Computed values

Q: What does perturbation theory for the Raman spectrum (r²SCAN, on rev-vdW-DF2's modes) give for ScGeS3 [No. 148]?
A: The dS/dΩ of the strongest Raman line with ω > 50 cm⁻¹ is 4290.5 10⁻⁹ per cm and steradian, the differential Raman cross-section per unit volume summed over all non-LO lines above 50 cm⁻¹ is 10280.4 10⁻⁹ per cm and steradian and the strongest-peak-to-total Raman area ratio A_peak/A_total is 42 %.